Task: estimate the rev-vdW-DF2 result for Ga substituting for Hg in Ag2HgSnSSe3 (Cm) (1 in 4) (remark: doubtful: it includes the strain energy of another functional's geometry).
Answer: energy of substitution -0.67 eV

Task: estimate the DFT (PBEsol) result for a neutral Sn vacancy (9-fold site) in LaRhSn3 (I4mm) (25-atom cell).
Answer: near-Fermi-level density of states (DOS, window half-width ≈ 0.4 eV) 0.409 states/eV per atom

Q: What does hybrid DFT (HSE06) give for the (110) facet of cubic K2LaO6At (Fm-3m) (9.2 Å thin film)?
A: The average nearest-neighbor distance is 2.150 angstrom, the film thickness measured between the outermost atomic centers is 8.723 angstrom and the minimum distance between any two atoms is 1.903 angstrom.

Task: estimate the SCAN result for the (110) surface of rutile TiO2 (P42/mnm) (13.0 Å film).
Answer: electron affinity χ 5.35 eV
When TiO2 (rutile, P42/mnm) is measured, the electron affinity is 3.9 eV (approximate).

Q: What does MACE-MPA-0 (machine-learned potential) give for the (100) facet of monoclinic K2CdSnS4 (C2) (17.7 Å thin film)?
A: The surface formation energy is 0.23 J m⁻².

Task: estimate the rev-vdW-DF2 result for neutral Ru on the Ga site (next to 3 Ru and 6 Sc) in hexagonal ScRuGa (P-62m) (27-atom supercell, elemental reference states) (remark: doubtful: it includes the strain energy of another functional's geometry).
Answer: defect formation enthalpy ΔHf 1.40 eV

Task: estimate the r²SCAN+SOC result for the (110) facet of tetragonal Y3PdAg2 (P4/mmm) (5.0 Å thin film).
Answer: work function Φ 3.12 eV

Q: What does DFT-LDA give for the (11-20) facet of trigonal RbCdInCl6 (P312) (6.7 Å thin film) (remark: doubtful: it includes the strain energy of another functional's geometry)?
A: The surface formation energy is 0.24 J m⁻².

Task: estimate the rVV10 result for neutral Pb on the Se site (next to 3 Pb) in a sheet of PbSnSe2 (36 atoms/cell) (remark: doubtful).
Answer: net spin magnetization integrated over the cell 0.283 μB and largest local magnetic moment (spin contribution) 0.017 μB

Task: estimate the r²SCAN+SOC result for a neutral Si-on-Rh antisite (11-fold site) in NbRh5Si (P4/mmm) (28-atom cell).
Answer: near-Fermi-level density of states (DOS, window half-width ≈ 0.4 eV) 0.619 states/eV per atom

Task: estimate the r²SCAN+SOC result for the (100) facet of orthorhombic SrZn3 (Pmmn) (10.7 Å thin film).
Answer: surface formation energy 0.86 J m⁻²

Task: estimate the r²SCAN+rVV10 result for the (11-20) facet of rhombohedral MgLa2MnO6 (R-3) (5.5 Å thin film) (remark: doubtful: it includes the strain energy of another functional's geometry).
Answer: surface formation energy 1.52 J m⁻²